Calculated properties

Cs3Au2Br (Cmcm) / r2SCAN+rVV10 / cell volume per atom: 40.6 Å³/atom
Ag5Cl9Hg2 (P-1, #2) / DFT-r2SCAN / computed electronic band gap: 1.37 eV
Ba2BiLaO6 (C2/m, #12) / DFT-HSE06 / computed electronic band gap: 3.51 eV [lab value: optical gap = 1.77 eV (monoclinic double perovskite, powder, diffuse reflectance)]
AcNiO3 (Pm-3m, #221) / r2SCAN+U / computed electronic band gap: 0.00 eV